[MACE-MPA-0 (machine-learned potential)] BaSrRu₂O₆ (I4̄2m), Bi substituting for Ru, 1 of 6 replaced: substitution energy E_sub = -0.3 eV